Simulation summary

According to r2SCAN, UZr3C4 in I4/mmm has a compression modulus of 228 GPa.